hydroxyl-covered monoclinic HfO₂(001) with a bridging OH density of 7.6 × 10¹⁴ cm⁻², N atom (in C7H12HfNO; bonded to 2 C and Hf, and to Hf of the surface) of the adsorbed product of the step O-Hf(C5H5)(NMe2)2* + H2O → O-Hf(C5H5)(NMe2)(OH)* + HNMe2 (earlier: HfCp(NMe2)3 binds at O-H and loses NMe2 as HNMe2), coverage = 0.95/nm2 by r2SCAN ΔSCF on r2SCAN+rVV10 geometries (remark: its lab check passed, but had no case like this; the product may have lower forms) -> binding energy E_b of the nitrogen 1s level with respect to the vacuum level of the surface without adsorbates (calibrated to one measured line) 402.84 eV
NiCl₂ on Si-terminated NiSi₂(111) with a preadsorbed N(CH₃)₂ density of 3.5 × 10¹⁴ cm⁻², supercell area of 1.15 nm² by rev-vdW-DF2 (remark: this method missed its lab check on clean surfaces; it may split as it lands) -> E_ad (negative = bound) -2.76 eV, change in adsorption energy relative to the clean surface (positive = weaker binding) 0.42 eV